DFT results

compound	case	method	remark	total energy difference with respect to the polar Pca2_1 polymorph [meV per formula unit]
monoclinic (P21/c) ZrO2 with Y on 12.5% of the cation sites and F on 6.25% of the anion sites	stress-free, one quasi-random Zr28Y4O60F4 cell	DFT (r2SCAN)	not checked against measurements	-42.6
Y-Ta co-doped m-Hf0.5Zr0.5O2 (P21/c), 6.25 cat% Y and 6.25 cat% Ta	zero stress, one Hf14Zr14Y2Ta2O64 special quasirandom structure (SQS)	HSE06 on r2SCAN+rVV10 geometries	not checked against measurements	-59.0
N-doped m-Hf0.5Zr0.5O2 (P21/c), 3.12% of anion sites substituted, with 1.56% compensating O vacancies	zero stress, one Hf16Zr16O61N2 special quasirandom structure (SQS)	r2SCAN+rVV10	not checked against measurements	-48.9
P42/nmc tetragonal HfO2 containing 3.12% silicon on the metal sites	zero stress, one Hf31SiO64 special quasirandom structure (SQS)	DFT-LDA	the same calculation in r2SCAN+rVV10 missed its lab check	22.6
tetragonal P42/nmc phase of Hf0.5Zr0.5O2 with W substituting on 6.25% of the cation sublattice, charge-balanced by vacancies on 3.12% of the cation sites	zero stress, one Zr15Hf14W2O64 special quasirandom structure (SQS)	DFT (r2SCAN)	the same calculation in r2SCAN+rVV10 missed its lab check; the tetragonal cell is distorted, and is tetragonal only on average	13.3
antipolar orthorhombic Pbca Hf0.75Zr0.25O2	zero stress, one Hf24Zr8O64 special quasirandom structure (SQS)	DFT (PBEsol)	not checked against measurements	-15.4
Hf0.5Zr0.5O2:Sc,F (antipolar Pbca, Sc = 6.25% of cations, F = 3.12% of anions)	zero stress, one Hf15Zr15Sc2O62F2 special quasirandom structure (SQS)	HSE06 on r2SCAN+rVV10 geometries	not checked against measurements	-9.1
monoclinic P21/c Hf0.5Zr0.5O2 with 6.25% cation-site Ca doping and 3.12% of O sites vacant for charge compensation	zero stress, one Hf15Zr15Ca2O62 special quasirandom structure (SQS)	DFT (r2SCAN)	not checked against measurements	-40.8